TaNiCo4 [F-43m] was studied in MACE-MPA-0 (machine-learned potential), where its longitudinal speed of sound in a polycrystal equals 5.889 km/s, its transverse speed of sound in a polycrystal equals 2.932 km/s and its elastic Debye temperature equals 427.0 K.
tetragonal PtPdNi2Si2 [P4mm, no. 99] (uniaxial strain ∥ [001]: -1.6%) was studied in DFT-HSE06, where its volume equals 12 Å³ per atom.
tetragonal Mg3Co2Ga [P4/mmm, no. 123] was studied in DFT-HSE06 (remark: doubtful: it relaxed to a cell whose proportions differ from the given one's by over 8%), where its bulk modulus equals 59 GPa.
Within DFT-HSE06, LaSrMgIn [F-43m] is found to have a density of states within about 0.2 eV of the Fermi level of 0.515 states/eV per atom and a mean Fermi velocity of 4.037 10⁵ m/s.
ScTi2N [Cmmm] was studied in DFT-PBEsol, where its density of states within about 0.2 eV of the Fermi level equals 0.867 states/eV per atom, its mean Fermi velocity equals 2.648 10⁵ m/s, its shear modulus (Hill average) equals 71.99 GPa, its Young's modulus (Hill average) equals 181.1 GPa, its Drude plasma energy (mean over directions) equals 3.849 eV and its resistivity times mean free path, ρλ (mean over directions) equals 10.84 10⁻¹⁶ Ω m².
tetragonal TiAu4Zn3 [P4/mmm, no. 123] was studied in N12, where its volume equals 16 Å³ per atom.
trigonal AuPt2 [P-3m1, no. 164] was studied in DFT-r2SCAN, where its elastic constant C13 equals 177.9 GPa, its elastic constant C33 equals 300.4 GPa, its elastic constant C44 equals 25.28 GPa, its Poisson's ratio (Hill average) equals 0.408, its longitudinal speed of sound in a polycrystal equals 3.768 km/s and its transverse speed of sound in a polycrystal equals 1.484 km/s.
Within HISS, monoclinic InBiSb2Se2Te4 [Pm, no. 6] is found to have a computed band gap of 0.6 eV.
InGaAl6N8 [P3m1] was studied in evGW0@r2SCAN, where its computed band gap equals 2.6 eV.
Within DFT-r2SCAN, trigonal YAl2S3 [P-3m1, no. 164] is found to have a formation energy of -1.1 eV per atom.
Within OFR2, monoclinic CdTe5 [P2/m, no. 10] is found to have a volume of 31 Å³ per atom.
Within DFT-PBEsol, CuBiW2O8 [P1] (-0.5% biaxial strain in the (001) plane) is found to have a lowest optical phonon at the zone centre (negative if imaginary) of 18.09 cm⁻¹.
Within DFT-PBEsol, tetragonal PdPtSn4 [P4/mmm, no. 123] is found to have a lowest optical phonon at the zone centre (negative if imaginary) of 68.02 cm⁻¹, a resistivity from phonons at 300 K (in the basal plane) of 12.82 μΩ cm, a resistivity from phonons at 300 K (along c) of 11.39 μΩ cm, an electron-phonon coupling constant λ of 0.361 and an electrons' mean free path at 300 K of 11.87 nm.
Within BLYP, cubic CaPbF6 [Fm-3m, no. 225] (under 6 GPa pressure) (remark: without LO-TO splitting) is found to have a highest zone-center phonon of 607 cm⁻¹.
tetragonal Mg4Zn3In [P4/mmm, no. 123] was studied in DFT (LDA), where its density of states within about 0.2 eV of the Fermi level equals 0.337 states/eV per atom.
Within HSE06+D3(BJ), orthorhombic LiSbS2 [Pnma, no. 62] is found to have a volume of 20 Å³ per atom.
rhombohedral LaRhH6 [R-3m, no. 166] was studied in DFT (LDA), where its bulk modulus equals 77 GPa.
Within PBEsol+SOC, cubic YZrCu2 [Fm-3m, no. 225] (remark: doubtful) is found to have a magnetic moment of 0.0 μB per atom.
orthorhombic Ca2MgRu2 [Immm, no. 71] was studied in DFT-PBEsol, where its volume equals 21 Å³ per atom.
Within HSE06+D3, cubic SnBr4 [P-43m, no. 215] is found to have a computed smallest direct gap of 3.718 eV.
Within PET-OMat-S (machine-learned potential), orthorhombic LaNiON [Pmmm, no. 47] is found to have a highest zone-centre vibration of the computed cell of 583.1 cm⁻¹.
tetragonal Ga2S2Te [I41md, no. 109] (uniaxial strain ∥ [100]: +3%) was studied in DFT-PBEsol, where its volume equals 26 Å³ per atom.
tetragonal SrCaLi [P4/nmm, no. 129] was studied in DFT-r2SCAN, where its lowest optical phonon at the zone centre (negative if imaginary) equals 63.83 cm⁻¹.
Within DFT-PBEsol, BaPt3 [R-3m] is found to have a density of states within about 0.2 eV of the Fermi level of 0.530 states/eV per atom, a shear modulus (Hill average) of 35.20 GPa, a Young's modulus (Hill average) of 93.09 GPa, an elastic constant C11 of 279.1 GPa, an elastic constant C12 of 83.18 GPa and an elastic constant C13 of 4.22 GPa.